Simulation summary

Crystal & Space group & Theory & Remark & BaAl2Se2Te2–BaIn2Se2Te2 mixing energy (Cccm endmembers as reference) [meV atom⁻¹] \\
\hline
Ba2Al3InSe4Te4 & Pm & WC & doubtful: it includes the strain energy of another functional's geometry & 4.657 \\